First-principles data

vdW-DF-cx predicts that a Pt substitutional on Pd (Pt_Pd) (next to 5 Al and 7 Pd) in Pd5Al3 (Pbam, orthorhombic) (on 1 of 20 sublattice sites) has a density of states within about 0.4 eV of the Fermi energy of 0.329 states/eV per atom.

AM05 predicts that a Pb substitutional on Ga (Pb_Ga) in CaZn3Ga (I4mm, tetragonal) (on 1 of 5 sublattice sites) has a density of states within about 0.4 eV of the Fermi energy of 0.392 states/eV per atom.

r²SCAN gives a neutral Ga-on-Sb antisite defect (Ga_Sb) (site 2 of 2) in Ga3Al3As4Sb2 (Pmm2, orthorhombic) (24-atom supercell) an average outward breathing displacement of the defect's nearest neighbours of -0.090 angstrom and a largest atomic shift in the host crystal of 0.132 angstrom.

MS-PBEl predicts that SrCaSi (110) (F-43m, cubic) (d_slab = 10.4 Å) has an electron affinity χ of 2.33 eV.

LDA predicts that Pd substituting for Al in chalcopyrite CuAlS2 (I-42d) (1 in 8) (remark: doubtful: the moment doesn't fit the electron count, so bands are partly filled on this k-mesh) has a theoretical largest E_g near the Fermi energy of 1.204 eV and a theoretical occupied-unoccupied gap of 0.000 eV. In experiments on undoped CuAlS2 (I-42d), the band gap is 3.6 eV (direct).

r²SCAN predicts that a neutral Ta interstitial (Ta_i) in TaNb2MoGe8 (Pm, monoclinic) (24-atom supercell) has a density of states within about 0.4 eV of the Fermi energy of 0.223 states/eV per atom.

r2SCAN+rVV10 predicts that a Pb substitutional on Ga (Pb_Ga) in TaV2Ga (P4/mmm, tetragonal) (on 1 of 8 sublattice sites) has a substitution energy of 1.72 eV.

r²SCAN predicts that Ni substituting for Mn in CaMn4Al8 (I4/mmm) (12.5% Ni) has a lattice parameter along the a axis of 8.854 angstrom and a lattice parameter c of 5.202 angstrom.

HISS+SOC predicts that Cs2PdH2 (001) (Pnnm, orthorhombic) (d_slab = 10.8 Å) has an electron affinity χ of 0.90 eV.

HSE06 predicts that a neutral Se-site vacancy (V_Se) (site 2 of 3) in ordered PbSe0.75Te0.25 (C2/m, monoclinic) (32-atom supercell) has a theoretical largest E_g near the Fermi energy of 0.480 eV and a theoretical occupied-unoccupied gap of 0.480 eV.

HSE06 gives a neutral N vacancy in MgHf4InN2 (P-6m2) (32-atom cell) a density of states within about 0.4 eV of the Fermi energy of 0.410 states/eV per atom.

rev-vdW-DF2 gives tungsten sulfoselenide (Cm, monoclinic) a Hill shear modulus of 37.21 GPa, a Hill Young's modulus E_H of 90.54 GPa, a ΔE_mix vs. R3m WS2 and R3m WSe2 of 0.849 meV per atom and a Poisson's ratio (Voigt–Reuss–Hill average) of 0.217.

PBEsol predicts that a Sn substitutional on Sb (Sn_Sb) in MgPt7Sb2P2 (C2/m, monoclinic) (on 1 of 8 sublattice sites) has a density of states within about 0.4 eV of the Fermi energy of 0.392 states/eV per atom.

SOGGA gives Na substituting for Ti in TiAl2 (Cmmm) (1 in 12) (remark: doubtful: it includes the strain energy of another functional's geometry) a substitution energy of 2.65 eV.

HSE06 predicts that an As substitutional on Sb (As_Sb) (5-fold site) in La2PtNi4Sb3 (C222, orthorhombic) (on 1 of 9 sublattice sites) has a density of states within about 0.4 eV of the Fermi energy of 0.432 states/eV per atom.

PBEsol predicts that RuSbAs (001) (P2_1/c, monoclinic) (d_slab = 11.4 Å) has a surface energy γ of 1.96 J/m2.